First-principles data

Calculations on an O atom (bonded to 2 In and 1 Ga; 3.75 Å from the defect) at interstitial H (charge -1; as a hydroxyl; nearest metals In at 2.4 Å, Zn at 2.5 Å, In at 2.5 Å, In at 2.8 Å and In at 2.9 Å) in amorphous In-Ga-Zn-O (In:Ga:Zn = 4:1:1) with HSE06 on r²SCAN geometries (remark: such values missed their lab check; a learned potential made the glass; metals trap two of the electrons, and in HSE06 such forms are almost never as stable as charge +1; includes a lasting rearrangement of the glass) yield a ¹⁷O quadrupolar coupling constant C_Q of 5.54 MHz.
Calculations on a Si atom (in C3H9Si; bonded to 3 C, and to O of the surface) of the adsorbed product of the step O-H* + SiMe3(NMe2) → O-SiMe3* + HNMe2 on (0001) face of hexagonal-phase La2O3 after hydroxylation, with OH at an areal density of 10.0 nm⁻² (coverage 0.83 per nm²) with HSE06 ΔSCF on r²SCAN+rVV10 geometries (remark: not checked against measurements; one of several forms of this termination; the surface is metastable, as it has a lower form; the product may have lower forms; a little less sure, as it converged slowly) yield a Si 2p3/2 core-electron binding energy shift (ΔCEBE) from Si attached to N and 3 C in an isolated Me3SiNMe2 molecule of -1.33 eV.
Calculations on one Xe atom in a-C:H network whose H atomic fraction is 36% (represented by C96H54) (at one cell's lowest site, centred 2.33 Å from the nearest atom of the undisturbed glass, closest contact Xe to H 2.45 Å) with rev-vdW-DF2 on r²SCAN+rVV10 geometries (remark: not checked against measurements; the glass is a bond-switching model) yield a dissolution energy (referenced to the free gas, negative if favorable) of 1.25 eV.
Calculations on a B interstitial in m-HfO2 (net spin 0 μB at charge +3 and 1 μB at charge +2, in a metastable form at charge +3) with hybrid DFT (HSE06) (remark: one charge is never the lowest (negative U); such values missed their lab check) yield an energy released on relaxing charge state +3 from the equilibrium geometry of charge state +2 to its own of 2.08 eV, a Huang–Rhys factor on the q = +3 potential energy surface, starting from the q = +2 structure of 53, an effective phonon energy at charge +3, +3/+2 configuration coordinate of 36 meV and an effective phonon energy at charge +2, +3/+2 configuration coordinate of 43 meV.